{"compound": "lanthanum yttrium oxide (La3Y13O24)", "space_group": "#1", "method": "r²SCAN shifted to the HSE06 gap", "photon energy hν at the 1 per micron onset of direct absorption [eV]": 5.46, "calculated onset energy in excess of the band gap Eg [eV]": 0.11, "photon energy hν at the 10 per micron onset of direct absorption [eV]": 6.21, "linear absorption coefficient (direct transitions, 589 nm) [per μm]": 0.00, "η_max of an ideal 0.5 μm thick solar cell (direct transitions only) [%]": 0.0}
{"compound": "CeSiBO5", "space_group": "#144", "method": "r²SCAN+U shifted to the HSE06 gap", "photon energy hν at the 1 per micron onset of direct absorption [eV]": 4.95, "calculated onset energy in excess of the band gap Eg [eV]": 0.26, "photon energy hν at the 10 per micron onset of direct absorption [eV]": 8.08, "linear absorption coefficient (direct transitions, 589 nm) [per μm]": 0.00, "η_max of an ideal 0.5 μm thick solar cell (direct transitions only) [%]": 0.0}
{"compound": "Pr2(C2O4)3·6H2O", "space_group": "P21/c", "method": "r²SCAN+rVV10 shifted to the HSE06 gap", "remark": "4f levels left out", "photon energy hν at the 1 per micron onset of direct absorption [eV]": 5.54, "calculated onset energy in excess of the band gap Eg [eV]": 0.28, "photon energy hν at the 10 per micron onset of direct absorption [eV]": 6.29, "linear absorption coefficient (direct transitions, 589 nm) [per μm]": 0.00, "η_max of an ideal 0.5 μm thick solar cell (direct transitions only) [%]": 0.0}
{"compound": "CoZnSr2O2S2", "space_group": "#156", "method": "r²SCAN shifted to the HSE06 gap", "photon energy hν at the 1 per micron onset of direct absorption [eV]": 3.51, "calculated onset energy in excess of the band gap Eg [eV]": 0.00, "photon energy hν at the 10 per micron onset of direct absorption [eV]": 3.78, "linear absorption coefficient (direct transitions, 589 nm) [per μm]": 0.00, "η_max of an ideal 0.5 μm thick solar cell (direct transitions only) [%]": 1.2}
{"compound": "Y2ZnTiO6", "space_group": "R3", "method": "r²SCAN shifted to the HSE06 gap", "photon energy hν at the 1 per micron onset of direct absorption [eV]": 5.27, "calculated onset energy in excess of the band gap Eg [eV]": 0.14, "photon energy hν at the 10 per micron onset of direct absorption [eV]": 5.32, "linear absorption coefficient (direct transitions, 589 nm) [per μm]": 0.00, "η_max of an ideal 0.5 μm thick solar cell (direct transitions only) [%]": 0.0}
{"compound": "C13H13N5S", "space_group": "P-1", "method": "r²SCAN+rVV10 shifted to the HSE06 gap", "photon energy hν at the 1 per micron onset of direct absorption [eV]": 3.67, "calculated onset energy in excess of the band gap Eg [eV]": 0.07, "photon energy hν at the 10 per micron onset of direct absorption [eV]": 3.77, "linear absorption coefficient (direct transitions, 589 nm) [per μm]": 0.00, "η_max of an ideal 0.5 μm thick solar cell (direct transitions only) [%]": 0.6}
{"compound": "lithium strontium neptunium bromide (Li2SrNpBr8)", "space_group": "#2", "method": "r²SCAN+rVV10 shifted to the HSE06 gap", "photon energy hν at the 1 per micron onset of direct absorption [eV]": 3.10, "calculated onset energy in excess of the band gap Eg [eV]": 0.24, "photon energy hν at the 10 per micron onset of direct absorption [eV]": 4.47, "linear absorption coefficient (direct transitions, 589 nm) [per μm]": 0.00, "η_max of an ideal 0.5 μm thick solar cell (direct transitions only) [%]": 3.5}
{"compound": "LiBaCeCl6", "space_group": "P-31c", "method": "r²SCAN+U shifted to the HSE06 gap", "photon energy hν at the 1 per micron onset of direct absorption [eV]": 6.22, "calculated onset energy in excess of the band gap Eg [eV]": 1.39, "photon energy hν at the 10 per micron onset of direct absorption [eV]": 7.89, "linear absorption coefficient (direct transitions, 589 nm) [per μm]": 0.00, "η_max of an ideal 0.5 μm thick solar cell (direct transitions only) [%]": 0.0}
{"compound": "InBa2O3F", "space_group": "#129", "method": "r²SCAN shifted to the HSE06 gap", "photon energy hν at the 1 per micron onset of direct absorption [eV]": 4.49, "calculated onset energy in excess of the band gap Eg [eV]": 0.86, "photon energy hν at the 10 per micron onset of direct absorption [eV]": 5.01, "linear absorption coefficient (direct transitions, 589 nm) [per μm]": 0.00, "η_max of an ideal 0.5 μm thick solar cell (direct transitions only) [%]": 0.0}
{"compound": "C12H12Cl2CoN2", "space_group": "#2", "method": "r²SCAN+rVV10 shifted to the HSE06 gap", "photon energy hν at the 1 per micron onset of direct absorption [eV]": 4.12, "calculated onset energy in excess of the band gap Eg [eV]": 0.01, "photon energy hν at the 10 per micron onset of direct absorption [eV]": 4.61, "linear absorption coefficient (direct transitions, 589 nm) [per μm]": 0.00, "η_max of an ideal 0.5 μm thick solar cell (direct transitions only) [%]": 0.0}
{"compound": "CsPaOS2", "space_group": "P21/m", "method": "r²SCAN+rVV10 shifted to the HSE06 gap", "photon energy hν at the 1 per micron onset of direct absorption [eV]": 3.61, "calculated onset energy in excess of the band gap Eg [eV]": 0.15, "photon energy hν at the 10 per micron onset of direct absorption [eV]": 3.70, "linear absorption coefficient (direct transitions, 589 nm) [per μm]": 0.00, "η_max of an ideal 0.5 μm thick solar cell (direct transitions only) [%]": 0.9}
{"compound": "potassium lithium iron chloride (KLiFeCl4)", "space_group": "#4", "method": "r²SCAN+U+rVV10 shifted to the HSE06 gap", "photon energy hν at the 1 per micron onset of direct absorption [eV]": 4.70, "calculated onset energy in excess of the band gap Eg [eV]": 0.81, "photon energy hν at the 10 per micron onset of direct absorption [eV]": 5.13, "linear absorption coefficient (direct transitions, 589 nm) [per μm]": 0.00, "η_max of an ideal 0.5 μm thick solar cell (direct transitions only) [%]": 0.0}
{"compound": "arsenic trioxide", "space_group": "#4", "method": "r²SCAN+rVV10 shifted to the HSE06 gap", "photon energy hν at the 1 per micron onset of direct absorption [eV]": 4.44, "calculated onset energy in excess of the band gap Eg [eV]": 0.14, "photon energy hν at the 10 per micron onset of direct absorption [eV]": 5.08, "linear absorption coefficient (direct transitions, 589 nm) [per μm]": 0.00, "η_max of an ideal 0.5 μm thick solar cell (direct transitions only) [%]": 0.0}
{"compound": "C5H14AsF3O2P2", "space_group": "#2", "method": "r²SCAN+rVV10 shifted to the HSE06 gap", "photon energy hν at the 1 per micron onset of direct absorption [eV]": 6.66, "calculated onset energy in excess of the band gap Eg [eV]": 0.03, "photon energy hν at the 10 per micron onset of direct absorption [eV]": 6.69, "linear absorption coefficient (direct transitions, 589 nm) [per μm]": 0.00, "η_max of an ideal 0.5 μm thick solar cell (direct transitions only) [%]": 0.0}
{"compound": "potassium lead fluoride (K4PbF6)", "space_group": "#167", "method": "r²SCAN shifted to the HSE06 gap with spin–orbit coupling", "photon energy hν at the 1 per micron onset of direct absorption [eV]": 5.54, "calculated onset energy in excess of the band gap Eg [eV]": 0.01, "photon energy hν at the 10 per micron onset of direct absorption [eV]": 5.54, "linear absorption coefficient (direct transitions, 589 nm) [per μm]": 0.00, "η_max of an ideal 0.5 μm thick solar cell (direct transitions only) [%]": 0.0}
{"compound": "VP2O7", "space_group": "#2", "method": "r²SCAN+U shifted to the HSE06 gap", "photon energy hν at the 1 per micron onset of direct absorption [eV]": 2.98, "calculated onset energy in excess of the band gap Eg [eV]": 0.07, "photon energy hν at the 10 per micron onset of direct absorption [eV]": 4.22, "linear absorption coefficient (direct transitions, 589 nm) [per μm]": 0.00, "η_max of an ideal 0.5 μm thick solar cell (direct transitions only) [%]": 3.1}
{"compound": "scandium protactinium titanium oxide (ScPaTi2O8)", "space_group": "#82", "method": "r²SCAN shifted to the HSE06 gap", "photon energy hν at the 1 per micron onset of direct absorption [eV]": 4.67, "calculated onset energy in excess of the band gap Eg [eV]": 0.08, "photon energy hν at the 10 per micron onset of direct absorption [eV]": 4.89, "linear absorption coefficient (direct transitions, 589 nm) [per μm]": 0.00, "η_max of an ideal 0.5 μm thick solar cell (direct transitions only) [%]": 0.0}
{"compound": "lithium orthovanadate", "space_group": "#62", "method": "r²SCAN shifted to the HSE06 gap", "photon energy hν at the 1 per micron onset of direct absorption [eV]": 5.64, "calculated onset energy in excess of the band gap Eg [eV]": 0.00, "photon energy hν at the 10 per micron onset of direct absorption [eV]": 5.69, "linear absorption coefficient (direct transitions, 589 nm) [per μm]": 0.00, "η_max of an ideal 0.5 μm thick solar cell (direct transitions only) [%]": 0.0}
{"compound": "scheelite-type neodymium arsenate", "method": "r²SCAN shifted to the HSE06 gap", "remark": "4f levels left out", "photon energy hν at the 1 per micron onset of direct absorption [eV]": 6.25, "calculated onset energy in excess of the band gap Eg [eV]": 0.04, "photon energy hν at the 10 per micron onset of direct absorption [eV]": 6.66, "linear absorption coefficient (direct transitions, 589 nm) [per μm]": 0.00, "η_max of an ideal 0.5 μm thick solar cell (direct transitions only) [%]": 0.0}
{"compound": "Na2SeF6", "space_group": "#162", "method": "r²SCAN shifted to the HSE06 gap", "photon energy hν at the 1 per micron onset of direct absorption [eV]": 5.70, "calculated onset energy in excess of the band gap Eg [eV]": 0.00, "photon energy hν at the 10 per micron onset of direct absorption [eV]": 5.97, "linear absorption coefficient (direct transitions, 589 nm) [per μm]": 0.00, "η_max of an ideal 0.5 μm thick solar cell (direct transitions only) [%]": 0.0}
{"compound": "NpB2O6", "space_group": "#5", "method": "r²SCAN+rVV10 shifted to the HSE06 gap", "photon energy hν at the 1 per micron onset of direct absorption [eV]": 5.05, "calculated onset energy in excess of the band gap Eg [eV]": 1.41, "photon energy hν at the 10 per micron onset of direct absorption [eV]": 5.27, "linear absorption coefficient (direct transitions, 589 nm) [per μm]": 0.00, "η_max of an ideal 0.5 μm thick solar cell (direct transitions only) [%]": 0.0}
{"compound": "CsKCd2F6", "space_group": "P4/mmm", "method": "r²SCAN shifted to the HSE06 gap", "photon energy hν at the 1 per micron onset of direct absorption [eV]": 6.94, "calculated onset energy in excess of the band gap Eg [eV]": 1.66, "photon energy hν at the 10 per micron onset of direct absorption [eV]": 7.38, "linear absorption coefficient (direct transitions, 589 nm) [per μm]": 0.00, "η_max of an ideal 0.5 μm thick solar cell (direct transitions only) [%]": 0.0}
{"compound": "tetrahydroxydiboron", "space_group": "#14", "method": "r²SCAN+rVV10 shifted to the HSE06 gap", "photon energy hν at the 1 per micron onset of direct absorption [eV]": 6.57, "calculated onset energy in excess of the band gap Eg [eV]": 0.25, "photon energy hν at the 10 per micron onset of direct absorption [eV]": 6.80, "linear absorption coefficient (direct transitions, 589 nm) [per μm]": 0.00, "η_max of an ideal 0.5 μm thick solar cell (direct transitions only) [%]": 0.0}
{"compound": "C6H8Na2O11S2", "space_group": "#2", "method": "r²SCAN+rVV10 shifted to the HSE06 gap", "photon energy hν at the 1 per micron onset of direct absorption [eV]": 4.46, "calculated onset energy in excess of the band gap Eg [eV]": 0.15, "photon energy hν at the 10 per micron onset of direct absorption [eV]": 4.49, "linear absorption coefficient (direct transitions, 589 nm) [per μm]": 0.00, "η_max of an ideal 0.5 μm thick solar cell (direct transitions only) [%]": 0.0}